r2SCAN+rVV10 run on a shorted capacitor of wurtzite AlN (0001) between RhAl(110) electrodes, 8 cation planes thick, CsCl-type RhAl strained to fit the film, abrupt single-domain model, polarized from bottom to top, with one N moved from the film's outermost layer into the electrode at the bottom interface, one per 83 Å², neutral cell, planes counted from the interface that the polarization points away from (remark: not checked against measurements; the electrode is strained by up to 6.4%; an electrode reconstructed) finished: defect-induced band shift in cation layer 1 with respect to the Fermi level = -0.05 eV, defect-induced band shift in cation layer 2 with respect to the Fermi level = 0.01 eV, defect-induced band shift in cation layer 3 with respect to the Fermi level = 0.01 eV, defect-induced band shift in cation layer 4 with respect to the Fermi level = 0.01 eV, defect-induced band shift in cation layer 5 with respect to the Fermi level = 0.01 eV, defect-induced band shift in cation layer 6 with respect to the Fermi level = 0.02 eV
r2SCAN+rVV10 run on short-circuited NiSi2(001)/AlN(0001)/NiSi2(001) capacitor with a wurtzite film and Ni-terminated electrodes, 8 cation planes thick, fluorite-type NiSi2 strained to fit the film, abrupt single-domain model, polarized from bottom to top, with one N vacancy in the outermost layer at the top interface, one per 75 Å², neutral cell, planes counted from the interface that the polarization points away from (remark: not checked against measurements; an electrode reconstructed) finished: defect-induced band shift in cation layer 1 with respect to the Fermi level = -0.06 eV, defect-induced band shift in cation layer 2 with respect to the Fermi level = -0.11 eV, defect-induced band shift in cation layer 3 with respect to the Fermi level = -0.17 eV, defect-induced band shift in cation layer 4 with respect to the Fermi level = -0.23 eV, defect-induced band shift in cation layer 5 with respect to the Fermi level = -0.29 eV, defect-induced band shift in cation layer 6 with respect to the Fermi level = -0.34 eV